We ran rev-vdW-DF2 on monoclinic ordered Sn0.5Ge0.5Se in Pm (uniaxial strain ∥ [010]: -1.5%) and found that its mean electron mass is 0.26 m_e.
When trigonal Fe3Al2Ge in P-3m1 is calculated with PBEsol, the shear modulus (Hill average) is 118.5 GPa, the Young's modulus (Hill average) is 298.0 GPa, the elastic constant C11 is 381.8 GPa, the elastic constant C12 is 128.9 GPa, the elastic constant C13 is 105.7 GPa and the elastic constant C33 is 395.7 GPa.